Within BEEF-vdW, NiPtCu6 [P4/mmm] (remark: doubtful: it includes the strain energy of another functional's geometry) is found to have a formation energy referenced to the Pm-3m phases of PtCu3 and NiCu3 of 6.375 meV atom⁻¹. The (100) surface of HfNiSi3 [Cmmm] (7.7 Å film) was studied in GGA-PBEsol, where its D(E) averaged from about 0.2 eV below to about 0.2 eV above EF equals 0.371 states/eV per atom. Within HSE, a (101)-oriented La3 Zn2 surface [I4/mmm] (11.0 Å thick) is found to have a vacuum work function of 3.1 eV. The point defect O_i^0 in Fe1 O8 Ru1 Sr4 [Cmmm] (28-atom supercell, referenced to the pure elements) was studied in r²SCAN, where its formation energy equals 0.5 eV. Within GGA-PBEsol, Ag3Hg2In3Te2Se6 [P1] is found to have a V/N of 29 A^3/atom. Within SCAN+rVV10, Ge2 O8 Si1 Ti1 [Pmmm] (remark: doubtful: it includes the strain energy of another functional's geometry) is found to have a formation energy referenced to the Pmmm phases of GeSiO4 and GeTiO4 of 14.99 meV atom⁻¹. Within r²SCAN, the point defect Mo_Si in ditantalum silicide (Ta2Si) [I4/mcm] (1/8 substitution) is found to have a unit-cell parameter a of 6.212 angstrom, a c of 5.077 angstrom, an average bond length at the dopant site (10 nearest neighbors) of 2.649 angstrom and an atomic volume change ΔΩ/Ω0 of 1.970 %. Within HSE, the point defect V_Zn^0 in Rh3 W2 Zn1 [P4/mmm] (24-atom supercell, referenced to the pure elements) (remark: doubtful: it includes the strain energy of another functional's geometry) is found to have a formation energy of 2.8 eV. The point defect Sb_Ga^0 in Al2 Ga1 P2 Sb1 [Imm2] (30-atom supercell, referenced to the pure elements) was studied in PET-OMAD-S+D3(BJ) (machine-learned potential), where its formation energy equals 1.8 eV. Nb4InC2P [P-6m2] was studied in HSEsol, where its computed band-gap energy equals 0.0 eV. TaPd2Au [Fmmm] was studied in SevenNet-0 (machine-learned potential), where its B0 equals 209 GPa. A neutral C interstitial in Sr8AuAs5 [I-4] (28-atom cell) was studied in HSE, where its computed widest gap in the density of states around EF equals 0.851 eV and its computed HOMO-LUMO energy gap ΔEHL equals 0.851 eV. Within PET-OMat-S (machine-learned potential), Ga1 Pt1 U1 [P-62m] is found to have a formation energy per atom of -0.6 eV per atom. Within PBEsol+DMFT, a (100)-oriented Mn2 Zn5 surface [C2/c] (11.7 Å thick) (remark: not the ground state) is found to have a largest persistent d-electron local moment in the paramagnet of 3.276 μ_B and a largest unscreened (instantaneous) d-shell local moment of 3.439 μ_B. Within GGA-PBEsol, the point defect Zn_Al in Al1 Mo1 W2 [P42/mmc] (1/8 substitution) is found to have a ΔE_sub of 0.9 eV. The point defect V_Ba^0 (next to 3 Br, 1 Pd and 2 Pt) in Ba4 Br2 Pd1 Pt1 [P2/m] (32-atom supercell, referenced to the pure elements) was studied in r²SCAN, where its formation energy equals 2.4 eV. Ge1 O8 Si1 Ta1 Y1 [I-4m2] was studied in GGA-PBEsol, where its shear sound speed (polycrystalline) equals 3.803 km s⁻¹ and its θD from elastic constants equals 562.2 K. The point defect Ru_Zn in zinc silicate (Zn2SiO4) [I-42d] (1/16 substitution) was studied in HSE, where its computed widest gap in the density of states around EF equals 2.159 eV and its computed HOMO-LUMO energy gap ΔEHL equals 2.159 eV. As measured, undoped Zn2SiO4 (willemite, R-3) has a band gap of 5.4 eV. Pb substituting for Ta in monoclinic LaTaO4 [P21/c] (25% Pb) was studied in rMS-RPBEl, where its total spin magnetic moment of the cell equals 0.999 μ_B and its largest single-site spin moment (m_max) equals 0.392 μ_B. Within r²SCAN, Al1 Ga2 Hf1 Ni1 Ru2 Ti2 [Amm2] is found to have a D(E) averaged from about 0.4 eV below to about 0.4 eV above EF of 0.582 states/eV per atom and a formation energy referenced to the Amm2 phases of Ti3Ru2NiGa2Al and Hf3Ru2NiGa2Al of 12.37 meV atom⁻¹. A (001)-oriented surface of rhodium metal (Rh) (17.0 Å thick) was studied in r²SCAN, where its vacuum work function equals 5.1 eV. Measurements on Rh (Fm-3m) find a work function of 5.03 eV (photoelectric). Within PET-OMat-S (machine-learned potential), the point defect Al_B in B4 Ba1 Pt4 [I4/m] (1/12 substitution) is found to have a ΔE_sub of -0.6 eV. Within r²SCAN, In2 Nb1 Se6 Ta2 [R32] is found to have a formation energy per atom of -0.8 eV per atom. Within r²SCAN, a (11-20)-oriented LiNbO3-type magnesium metastannate surface (7.9 Å thick) is found to have an electron affinity χ of 5.3 eV. Within WC, a (110)-oriented As2 Ga3 P1 surface [C2221] (5.3 Å thick) (remark: doubtful: the cells may differ in a second way, such as a distortion that only some of them made, so their differences needn't come from the stated change) is found to have a computed minimum direct band gap of 1.450 eV. A slab model of the (100) surface of Co1 Pt2 Rh6 (film thickness ~11 Å, plane indexed on the ordered lattice, Ru replacing the outermost Rh atoms) was studied in HISS (remark: doubtful), where its vacuum work function equals 4.1 eV. The (010) surface of TiCoNi2Al2 [Cmmm] (18.6 Å film) was studied in HSE (remark: doubtful: it includes the strain energy of another functional's geometry), where its surface formation energy equals 1.4 J/m^2. a (010)-oriented As1 Bi3 Se3 surface [P21/m] (8.4 Å thick) was studied in r²SCAN, where its surface formation energy equals 0.3 J/m^2. Within BLYP, the point defect Se_Cl in a sheet of Al1 Cl6 In1 (1/24 substitution) (remark: doubtful) is found to have an ionization energy of 7.0 eV. Within r2SCAN+SOC, a (110)-oriented Ir1 La2 Pd1 surface [P4/mmm] (5.0 Å thick) (remark: doubtful: it includes the strain energy of another functional's geometry) is found to have a surface formation energy of 0.7 J/m^2. Within r²SCAN, Bi1 Cu1 Mo2 O8 [P1] is found to have a unit-cell parameter a of 4.985 angstrom, a unit cell dimension b of 6.056 angstrom and a c of 6.143 angstrom. Within AM05, the point defect F_i^0 in Cs1 F6 Na1 Pb1 [P312] (simulation box of 27 atoms) is found to have a total spin magnetic moment of the cell of 1 μ_B and a largest single-site spin moment (m_max) of 0.495 μ_B.